DFT results

According to DFT-r2SCAN, SrCaSnPbTe4 (space group P2/m) has an energy of mixing from SrCaSn2Te4 and SrCaPb2Te4 in the P2/m structure of -2.407 meV/atom.